First-principles data

SrVO2(PO4) (space group P2_1/c, monoclinic)
functional: r2SCAN
band-gap shift per unit pressure: 12.9 meV/GPa
calculated V(dE_g/dV): -1.02 eV
calculated dE_g^dir/d ln V: -1.34 eV
bulk modulus of elasticity: 79.2 GPa

NiCu7Zn4 (space group P-1)
functional: r2SCAN
plasma frequency: 7.25 eV
Fermi velocity v_F (rms): 8.59 ×10⁵ m/s
ρλ: 8.38 ×10⁻¹⁶ Ω m²
ħω_p,min: 6.85 eV
plasma frequency along the direction where it is highest: 7.65 eV
resistivity–mean free path product along the best axis: 7.69 ×10⁻¹⁶ Ω m²

Ca2Au3Zn6 (space group P-62m, hexagonal)
functional: r2SCAN
Zn–Zn nearest-neighbor distance: 2.52 Å
distance between the nearest gold and zinc atoms: 2.56 Å
distance between the nearest calcium and gold atoms: 3.13 Å

YGa5 (space group Cmmm)
functional: r2SCAN
4d-projected electron count per Y site in the occupied bands: 2.4
DOS-weighted average of E − E_F over occupied Y 4d states: -2.83 eV
4s-projected electron count per Ga site in the occupied bands: 1.1
DOS-weighted average of E − E_F over occupied Ga 4s states: -5.88 eV
4p-projected electron count per Ga site in the occupied bands: 1.9
DOS-weighted average of E − E_F over occupied Ga 4p states: -3.94 eV

Ca2Ni16Ga (space group R3m, rhombohedral)
functional: r2SCAN
V_zz at the Ga nucleus: 0.58 ×10²¹ V/m²
quadrupole asymmetry parameter for gallium: 0.00
Ga NQCC (absolute value): 2.40 MHz
highest Ga NQR frequency: 1.20 MHz

CaAg3O(PO4)3 (space group P2_1/m, monoclinic)
functional: r2SCAN
PDOS(E_F) of silver 4d orbitals per eV per atom of Ag: 0.30
PDOS(E_F) of calcium 3d orbitals per eV per atom of Ca: 0.009
PDOS(E_F) of phosphorus 3p orbitals per eV per atom of P: 0.007
PDOS(E_F) of oxygen 2p orbitals per eV per atom of O: 0.15

Mg2IrBi (space group P4/mmm, tetragonal)
functional: r2SCAN
ε′(633 nm): -11
imaginary part of the relative permittivity at 633 nm: 15

Rb3SnSb3 (space group Cm, monoclinic)
functional: r2SCAN+rVV10
V_zz at the Sn nucleus: -15.5 ×10²¹ V/m²
quadrupole asymmetry parameter for tin: 0.35

Sc4Sb3Te (space group Cmmm, orthorhombic)
functional: r2SCAN+rVV10
electronic density of states N(E_F) with SO coupling: 0.29 per eV per atom

YGe2 (space group Cmmm, orthorhombic)
functional: r2SCAN
4d-projected electron count per Y site in the occupied bands: 2.1
DOS-weighted average of E − E_F over occupied Y 4d states: -2.39 eV
4s-projected electron count per Ge site in the occupied bands: 1.4
DOS-weighted average of E − E_F over occupied Ge 4s states: -8.19 eV
4p-projected electron count per Ge site in the occupied bands: 2.7
DOS-weighted average of E − E_F over occupied Ge 4p states: -2.53 eV

SnSb2F8 (space group C2/m, monoclinic)
functional: r2SCAN+rVV10 shifted to the HSE06 gap
direct absorption onset at α = 1 μm⁻¹: 4.45 eV
calculated absorption onset relative to the band gap: 0.02 eV
direct absorption onset at α = 10 μm⁻¹: 4.95 eV
589 nm absorption coefficient due to k-conserving transitions: 0.00 per μm
theoretical maximum power conversion efficiency of a 0.5 μm thick solar cell from direct absorption: 0.0 %

MgCu3P2 (space group C2/m)
functional: r2SCAN
N(E_F): 0.20 per eV per atom